When Li4Y3NpTe8 (R-3m) is calculated with HSE06 hybrid DFT, the calculated VBM–CBM gap is 1.22 eV.
When Ga2Mg3 (Immm, No. 71) is calculated with r2SCAN meta-GGA, the Drude plasma frequency is 7.14 eV, the Fermi velocity vF (rms) is 11.6 ×10⁵ m/s, the figure of merit ρ0λ is 11.8 ×10⁻¹⁶ Ω m², the ħω_p,min is 5.79 eV, the largest principal plasma frequency is 9.07 eV and the ρλ along the most favorable axis is 8.00 ×10⁻¹⁶ Ω m².